| crystal | space group | method | epitaxial strain on 4H-SiC(0001) at the optimal symmetry-conserving lattice match [%] | minimum matching area on 4H-SiC(0001) within 2% lattice mismatch [Å²] | in-plane strain for the best simple match to a 4H-SiC(0001) substrate without symmetry breaking [%] | strain ε of the best simple epitaxial fit to 4H-SiC(0001) [%] |
|---|---|---|---|---|---|---|
| trigonal Mg2CdO3 | P-3m1, #164 | r2SCAN | 0.1 | 8 | 0.1 | 0.1 |
| rhombohedral Ca2Sn3O8 | R-3m, #166 | r2SCAN | 2.0 | 33 | 2.0 | 2.0 |
| rhombohedral ordered Mg0.5Cd0.5O | R-3m, #166 | r2SCAN | 1.9 | 8 | 1.9 | 1.9 |
| CeSb | Fm-3m | r2SCAN | 16.2 | 74 | 16.2 | 16.2 |